compound & symmetry & case & functional & remark & result \\
\hline
BaAsF & Cmcm, no. 63 & -2% biaxial strain in the (001) plane & HSEsol+SOC & doubtful & mean density of states in a window of roughly ±0.2 eV centred on E$_F$ 0.147 states/eV per atom \\
Bi2Te3-type In$_2$Te$_3$ & - & +4.5% uniaxial strain along [11-20], other dimensions held & TM & - & mean density of states in a window of roughly ±0.2 eV centred on E$_F$ 0.274 states/eV per atom \\
La-Pd-In-Ga compound LaPdInGa$_2$ & I$\bar{4}$m2, no. 119 & on the lattice of LaPdHgGa2 & HSE06 & - & mean density of states in a window of roughly ±0.2 eV centred on E$_F$ 0.320 states/eV per atom \\
AgTaTe$_3$ (silver tantalum telluride) & Cmcm, no. 63 & - & BLYP & - & mean density of states in a window of roughly ±0.2 eV centred on E$_F$ 0.163 states/eV per atom \\
NbW3CN3 & P-6m2 & - & BEEF-vdW & - & mean density of states in a window of roughly ±0.2 eV centred on E$_F$ 0.366 states/eV per atom \\
Ti-Pt-Ag compound TiPt$_2$Ag & I4/mmm, no. 139 & - & LAK & - & mean density of states in a window of roughly ±0.2 eV centred on E$_F$ 0.460 states/eV per atom; mean Fermi velocity ⟨v$_F$⟩ 4.569 10⁵ m/s \\
B2 RhAl & Pm-3m & -2% uniaxial strain along [110] & HSE06 & - & mean density of states in a window of roughly ±0.2 eV centred on E$_F$ 0.174 states/eV per atom; mean Fermi velocity ⟨v$_F$⟩ 7.857 10⁵ m/s; strain energy 5.046 meV per atom; uniaxial tensile stress (negative in compression) -6.383 GPa \\
IrSi$_2$ (iridium silicide) & I4/mcm, no. 140 & - & PBEsol & - & mean density of states in a window of roughly ±0.2 eV centred on E$_F$ 0.288 states/eV per atom; G$_{Hill}$ 83.01 GPa; Hill Young's modulus E$_H$ 220.7 GPa; c$_{11}$ 389.4 GPa; c$_{12}$ 140.9 GPa; c$_{13}$ 111.2 GPa \\
Y2C & Cmcm & - & HSE06 & - & mean density of states in a window of roughly ±0.2 eV centred on E$_F$ 0.548 states/eV per atom \\
Al-Ag-Zn compound AlAgZn & P$\bar{6}$m2, no. 187 & - & vdW-DF3-opt2 & - & mean density of states in a window of roughly ±0.2 eV centred on E$_F$ 0.408 states/eV per atom \\
Nb-Ag compound Nb$_2$Ag & I4/mmm, no. 139 & - & BEEF-vdW & - & mean density of states in a window of roughly ±0.2 eV centred on E$_F$ 0.752 states/eV per atom \\
Si2GeSn & R3m & at 2 GPa & WC & - & mean density of states in a window of roughly ±0.2 eV centred on E$_F$ 0.093 states/eV per atom \\
SrCr2C2 & I4/mmm & - & r2SCAN+SOC & - & mean density of states in a window of roughly ±0.2 eV centred on E$_F$ 0.469 states/eV per atom; max. atomic spin moment m$_s$ 2.073 Bohr magnetons; maximum on-site orbital magnetic moment (absolute value) 0.004 Bohr magnetons \\
LiCu$_6$Ge (lithium copper germanide) & P$\bar{6}$m2, no. 187 & on the lattice of PdCu6Ge & r2SCAN & - & mean density of states in a window of roughly ±0.2 eV centred on E$_F$ 0.275 states/eV per atom \\
CuSbSe & Pmn2$_1$, no. 31 & - & HSE06 & - & mean density of states in a window of roughly ±0.2 eV centred on E$_F$ 0.295 states/eV per atom \\
orthorhombic RuB$_2$ & - & +1% biaxial strain in the (010) plane, other dimensions held & PBEsol & - & mean density of states in a window of roughly ±0.2 eV centred on E$_F$ 0.224 states/eV per atom; direction-averaged ω$_p$ 3.550 eV; direction-averaged resistivity scaling figure of merit (ρ$_{0λ}$) 18.98 10⁻¹⁶ Ω m²; strain energy 4.031 meV per atom; mean in-plane stress σ$_∥$ (positive = tensile) 7.108 GPa \\
Ru-Ag-Zn-Sn compound RuAgZnSn & F$\bar{4}$3m, no. 216 & on the lattice of RuRhZnSn & r2SCAN & - & mean density of states in a window of roughly ±0.2 eV centred on E$_F$ 0.483 states/eV per atom; mean Fermi velocity ⟨v$_F$⟩ 6.501 10⁵ m/s \\
MoZr$_2$C$_3$ (molybdenum zirconium carbide) & P3m1, no. 156 & - & PBEsol & - & mean density of states in a window of roughly ±0.2 eV centred on E$_F$ 0.612 states/eV per atom; G$_{Hill}$ 39.75 GPa; Hill Young's modulus E$_H$ 111.1 GPa; c$_{11}$ 252.7 GPa; c$_{12}$ 156.9 GPa; c$_{13}$ 133.4 GPa \\
L12 Pt$_3$Ag & - & +0.8% biaxial strain in the (001) plane & r2SCAN & doubtful & mean density of states in a window of roughly ±0.2 eV centred on E$_F$ 0.886 states/eV per atom \\
Hf$_2$Nb$_2$CN$_2$ & Imm2, no. 44 & - & LDA & - & mean density of states in a window of roughly ±0.2 eV centred on E$_F$ 0.389 states/eV per atom \\
hcp In & P6$_3$/mmc, no. 194 & - & TM & - & mean density of states in a window of roughly ±0.2 eV centred on E$_F$ 0.478 states/eV per atom; mean Fermi velocity ⟨v$_F$⟩ 14.07 10⁵ m/s \\
Ce-Co-Sn compound Ce$_3$CoSn & Pm$\bar{3}$m, no. 221 & - & optB86b-vdW+U & - & mean density of states in a window of roughly ±0.2 eV centred on E$_F$ 3.511 states/eV per atom; electron spin polarization in an energy window around E$_F$ 58.83 %; max. atomic spin moment m$_s$ 0.592 Bohr magnetons \\
SnGe (tin germanide) & Cm, no. 8 & on the lattice of AlGe & HISS & - & mean density of states in a window of roughly ±0.2 eV centred on E$_F$ 0.374 states/eV per atom; mean Fermi velocity ⟨v$_F$⟩ 12.39 10⁵ m/s \\
Hf$_2$Zr$_2$O (hafnium zirconium oxide) & P$\bar{3}$m1, no. 164 & - & rMS-RPBEl & - & mean density of states in a window of roughly ±0.2 eV centred on E$_F$ 0.773 states/eV per atom \\
1T-PdSe$_2$ & P$\bar{3}$m1, no. 164 & at 1 GPa & r2SCAN+D3(BJ) & - & mean density of states in a window of roughly ±0.2 eV centred on E$_F$ 0.379 states/eV per atom; mean Fermi velocity ⟨v$_F$⟩ 5.566 10⁵ m/s \\
Na3N & Pm-3m & - & MN15-L & - & mean density of states in a window of roughly ±0.2 eV centred on E$_F$ 0.677 states/eV per atom; mean Fermi velocity ⟨v$_F$⟩ 1.301 10⁵ m/s \\
La$_2$AlTe (lanthanum aluminum telluride) & P4/mmm, no. 123 & - & r2SCAN+rVV10 & - & mean density of states in a window of roughly ±0.2 eV centred on E$_F$ 0.792 states/eV per atom; mean Fermi velocity ⟨v$_F$⟩ 3.370 10⁵ m/s \\
Sr-Cu-Ir-In compound Sr$_2$CuIrIn$_4$ & Amm2, no. 38 & - & LDA & - & mean density of states in a window of roughly ±0.2 eV centred on E$_F$ 0.493 states/eV per atom \\
Sc3GeTe2 & P-3m1 & - & LDA & - & mean density of states in a window of roughly ±0.2 eV centred on E$_F$ 0.455 states/eV per atom \\
Ti-Ru-Ni-Al compound Ti$_2$RuNiAl$_2$ & P$\bar{6}$m2, no. 187 & - & LDA & - & mean density of states in a window of roughly ±0.2 eV centred on E$_F$ 0.755 states/eV per atom \\
Mg-Zn compound Mg$_3$Zn$_2$ & P$\bar{3}$m1, no. 164 & - & LDA & - & mean density of states in a window of roughly ±0.2 eV centred on E$_F$ 0.233 states/eV per atom \\
NiCuTe (nickel copper telluride) & F$\bar{4}$3m, no. 216 & - & LDA & - & mean density of states in a window of roughly ±0.2 eV centred on E$_F$ 0.477 states/eV per atom; mean Fermi velocity ⟨v$_F$⟩ 6.418 10⁵ m/s; direction-averaged ω$_p$ 5.886 eV; direction-averaged resistivity scaling figure of merit (ρ$_{0λ}$) 9.564 10⁻¹⁶ Ω m² \\